(10-10) 211 MAX phase Ti2AlC surface, film thickness 5.3 Å
functional: DFT (PBE)
DOS within ~0.2 eV of E_F: 0.840 states/eV per atom

Mg (R-3m), (0001) surface, 20.8 Å film
functional: DFT-LDA
DOS within ~0.2 eV of E_F: 0.427 states/eV per atom

BaAl4 (I4/mmm), (100) surface, 13.6 Å film
functional: DFT (PBEsol)
DOS within ~0.2 eV of E_F: 0.365 states/eV per atom

(100) beta-Sn surface, film thickness 8.7 Å
functional: WC
DOS within ~0.2 eV of E_F: 0.539 states/eV per atom

ScIn3, film with its surfaces parallel to the (111) planes, ca. 13 Å thick
functional: DFT (PBEsol)
DOS within ~0.2 eV of E_F: 0.552 states/eV per atom

(010) BaSrCuO3 surface (Imm2, no. 44), film thickness 6.0 Å
functional: DFT (PBEsol)
DOS within ~0.2 eV of E_F: 0.363 states/eV per atom

(100) ε-Ag3Sn surface, film thickness 9.8 Å
functional: DFT (PBE)
DOS within ~0.2 eV of E_F: 0.279 states/eV per atom

(001) rock-salt CdO surface, film thickness 7.0 Å
functional: PW91
DOS within ~0.2 eV of E_F: 0.059 states/eV per atom

CoFe, film with its surfaces parallel to the (110) planes, ca. 8 Å thick
functional: DFT (PBE)
DOS within ~0.2 eV of E_F: 0.662 states/eV per atom
spin polarization near the Fermi level: -53.54 %
largest atomic spin magnetic moment: 2.848 μ_B

(100) LaRhSi3 surface (I4mm, no. 107), film thickness 8.5 Å
functional: r2SCAN meta-GGA
remark: doubtful
DOS within ~0.2 eV of E_F: 0.460 states/eV per atom

(010) FeNiB2 surface (P2_1/m, no. 11), film thickness 10.6 Å
functional: rev-vdW-DF2
remark: doubtful
DOS within ~0.2 eV of E_F: 0.437 states/eV per atom

(110) TaVRu2 surface (P4/mmm, no. 123), film thickness 6.2 Å
functional: r2SCAN meta-GGA
DOS within ~0.2 eV of E_F: 0.961 states/eV per atom

rhombohedral Sb (R-3m), (0001) surface, 18.4 Å film
functional: DFT (PBE)
DOS within ~0.2 eV of E_F: 0.099 states/eV per atom

(10-10) 1T-NiTe2 surface (P-3m1, no. 164), film thickness 6.7 Å
functional: DFT (PBEsol)
remark: doubtful
DOS within ~0.2 eV of E_F: 0.381 states/eV per atom

InBi, film with its surfaces parallel to the (100) planes, ca. 12 Å thick
functional: DFT (PBEsol)
remark: doubtful
DOS within ~0.2 eV of E_F: 0.506 states/eV per atom

PdNiGe2 (P21/m), (010) surface, 5.3 Å film
functional: DFT (PBE)
DOS within ~0.2 eV of E_F: 0.439 states/eV per atom